At the r²SCAN+SOC level, Au4Sn (space group No. 87) shows a volume of 18.4 Å³ per atom.

According to HSE, Cd4Zn2S3Te3 (space group No. 8) (+1% equibiaxial strain in (001)) has a longest distance from S to its first shell of neighbours of 2.611 Å and a strain normal to the (001) plane of -0.773 %.